DFT results

At the r2SCAN+rVV10 level, KPb3SbTe5 (C2/m, no. 12) shows a ΔH_f of -0.53 eV/atom. At the r2SCAN+rVV10 level, HgI4 (C2/c, no. 15) shows a ratio of the two largest principal plasma energies (smaller/larger) of 0.58. According to phonons alone in r2SCAN, at 300 K, TiTa2C2 (R-3m, no. 166) has an electron MFP at 300 K from r²SCAN of 17.3 nm. At the DFT-HSE06 level, LiPbCl3 (R3c, no. 161) shows a theoretical direct band gap of 5.10 eV. According to DFT-PBEsol, rock-salt ThS has a ρ(300 K) of 7.0 uOhm cm. When it is measured, the resistivity is 20 μΩ cm (cubic, 293 K). At the DFT-r2SCAN level, Th3Zr3PdSb2 (P-62m) shows a magnetic moment of 0.00 μB/atom. According to DFT-PBEsol, La5Ru2Bi (I4/mcm, no. 140) has a cell volume per atom of 27.8 Å³/atom. At the phonons alone in PBEsol, at 300 K level, ordered Rb0.5K0.5Cu2Si (R-3m, no. 166) shows an electronic mean free path ℓ at T = 300 K of 8.5 nm.